DFT results

crystal & system & theory & remark & isotropic ⁶⁹Ga hyperfine coupling [MHz] & principal ⁶⁹Ga hyperfine value (smallest in size) [MHz] & principal ⁶⁹Ga hyperfine value (middle in size) [MHz] & principal ⁶⁹Ga hyperfine value (largest in size) [MHz] \\
\hline
Ga2O3 (amorphous) & Ga atom (neighbours O at 1.82, 1.84, 1.86 and 1.86 Å; nearest metal Ga at 2.97 Å; 4.01 Å from the defect) at an O vacancy holding one H (charge 0; as H on metal; the missing O was bonded to 3 Ga; nearest metals Ga at 1.9 Å, Ga at 2.1 Å, Ga at 2.1 Å, Ga at 3.1 Å and Ga at 3.6 Å) & r²SCAN & not checked against measurements; a learned potential made the glass; this method's Ga and In couplings were 30 to 70% too small in two measured radicals; the isotropic part lacks core polarization; this form is never the stable one in HSE06 & 171 & 167 & 167 & 181 \\